Within r2SCAN+rVV10, the band of the C-C stretch of CH3 bonded to C (mixed with the N-C stretch of CH2 bonded to C and N; 3 modes per cell) at the reacting site after the step Hf(NEtMe)4 → Hf(NEtMe)3* + NEtMe* on dehydroxylated α-quartz SiO2(0001) with a siloxane-bridge termination (1.4 nm² cell) (remark: not checked against measurements; the product may have lower forms) is found to have an absolute IR intensity A per cell (E-field perpendicular to the surface) of 80 km/mol.